Crystal, Symmetry, Functional, Hill shear modulus [GPa], Isotropic Young's modulus in the Voigt–Reuss–Hill (VRH) scheme [GPa], C11 [GPa], C12 [GPa], C13 [GPa], C33 [GPa]
Cu3BiSe4, No. 121, PET-OMat-S (machine-learned potential), 11.74, 32.97, 70.44, 52.69, 52.27, 64.77
Co2CuAl, No. 123, MACE-MPA-0 (machine-learned potential), 68.30, 179.0, 204.2, 122.8, 141.8, 195.6